First-principles data

(cyclopentadienyl)tris(dimethylamido)hafnium adsorbed on (2×1)-O/W(110) with 1/2 ML of O at 3-fold sites (surface cell area 1.13 nm²) was studied in optB88-vdW//r2SCAN+rVV10 (remark: not checked against measurements; crowded by its periodic images), where its molecular adsorption energy (negative if bound) equals -1.76 eV.
Within optB88-vdW//r2SCAN+rVV10, Hf(NO3)4 adsorbed on a full inhibitor layer of aniline (bound by aniline → C6H6N* + ½ H2; 1.9 per nm²) on clean ruthenium (0001) surface (surface cell area 1.57 nm²) (remark: not checked against measurements) is found to have a molecular adsorption energy (negative if bound) of -3.26 eV.
Within r2SCAN+rVV10, tricarbonyl(trimethylenemethane)ruthenium adsorbed on a full inhibitor layer of acetic acid (bound by AcOH + OH* → C2H3O2* + H2O; 0.7 per nm²) on methylated a-SiO2 representing SiOCH, with surface densities of 2.8 nm⁻² for Si-CH3 and 1.4 nm⁻² for OH (surface cell area 1.45 nm²) (remark: not checked against measurements; one patch of a glass that a learned potential made; the slab may have a lower form) is found to have a molecular adsorption energy (negative if bound) of -0.52 eV.